Within HSE06, Ti₂MoGe₆ (No. 21) (remark: doubtful: it includes the strain energy of another functional's geometry) is found to have a formation energy of -0.35 eV per atom.

A neutral Te vacancy (V_Te) in KBiSTe (No. 160) (supercell size: 28 atoms, reference: pure elements) was studied in HSE06 (remark: doubtful: it includes the strain energy of another functional's geometry), where its ΔEf equals 1.76 eV.

The (001) face of CuTa₂O₆ (No. 2) (5.9 Å thick film) was studied in PBEsol (remark: not the ground state), where its electron affinity equals 4.01 eV.

Within PBEsol, C8N4H24BrCl (P21) is found to have a V/N of 8.8 Å³ per atom.

In substituting for Zn (site 1 of 3) in Mg3CdZn4O8 (C2) (1 in 8) was studied in r²SCAN, where its length of lattice vector a equals 7.831 Å, its b equals 8.062 Å, its c-axis length equals 6.670 Å, its avg. dopant–NN distance (4 neighbors) equals 2.094 Å and its volume change per atom equals 2.607 %.

A nanosheet of Cd₂SnBr₆ (No. 12) (1L nanosheet) was studied in HSE06+D3, where its energy of cleavage equals 0.13 J/m2.

Within HSE06, the (101) face of Ta₂Nb₂Mn (No. 139) (12.4 Å thick film) is found to have a workfunction of 3.40 eV.

Se-site B (B_Se) (site 3 of 3) in HfSe₃ (No. 11) (1 in every 24 substituted) was studied in r2SCAN+rVV10 (remark: doubtful: it includes the strain energy of another functional's geometry), where its substitution energy equals 4.30 eV.